Simulation summary

According to DFT-HSE06, Sc_Hf in polar orthorhombic hafnium oxide (Pca2_1) (charge 0, spin 1/2, about C1 symmetry, nucleus: Hf with 7 O at 2.03 to 2.24 Å, 2.24 Å from the atom with the most spin) (remark: a lower, rearranged state exists; the electron may be partly the host's own; the isotropic part lacks core polarization) has a ¹⁷⁷Hf isotropic hyperfine parameter a_iso of -15.4 MHz and an axial part (A∥ − A_iso)/2 of the ¹⁷⁷Hf hyperfine tensor of 0.32 MHz.